In the lab, Bi2Te3 (R-3m) shows a density of 7.65 g/cm³ (tellurobismuthite) and a cohesive energy of 2.34 eV per atom (heats of formation).
Task: estimate the r2SCAN+rVV10 result for α-dibismuth tritelluride.
Answer: mass density 7.55 g/cm^3, energy relative to competing phases -64 meV atom⁻¹ and cohesive energy per atom 2.77 eV/atom

Q: What does HSE06 hybrid DFT give for Ca4 N4 Ti1 in No. 2?
A: The calculated direct band gap is 2.63 eV.

Q: What does r2SCAN meta-GGA give for Au8 La6 Zn3 in No. 6 (non-spin-polarized)?
A: The heat of formation is -0.74 eV/atom.

In experiments on AuSb2 (Pa-3), the density is 9.98 g/cm³ (aurostibite, pyrite type, synthetic material).
Task: estimate the r2SCAN meta-GGA result for aurostibite (gold diantimonide).
Answer: mass density 9.58 g/cm^3, energy relative to competing phases -48 meV atom⁻¹, cohesive energy per atom 2.90 eV/atom and density of states at the Fermi level 0.42 per eV per atom